formula	symmetry	case	theory	computed min. direct gap [eV]
tetragonal TiCuKN2	P-4m2	+1% equibiaxial strain in (001)	DFT-LDA	1.198